Compound & Case & Functional & Remark & Segregation energy from a substitutional site in bulk Ir (negative if bound) (most stable site) [eV] \\
\hline
Mn at the fcc Ir Σ7 (321)[-111] symmetric tilt GB & one impurity atom per 0.83 nm² & PBEsol & the same calculation in r2SCAN missed its lab check & 0.03 \\
Ni at the coincidence interface of Ir(111) with Ti-terminated TiN(111) & one solute atom per 1.02 nm², matched at 16:13 surface cells, rotated by 13.9°, TiN strained by 0.8% and 0.8% & PBEsol & not checked against measurements; an idealized interface, with no sites tried inside the TiN & -0.23 \\